DFT results

- a-InGaZnO₄ (low density, 5.53 g/cc), Zn atom (bonded to 3 O at 1.81 to 2.04 Å), no defects, quench #3: r²SCAN with semicore states (remark: such values missed their lab check; a learned potential made the glass) quadrupole coupling C_Q of ⁶⁷Zn 55.7 MHz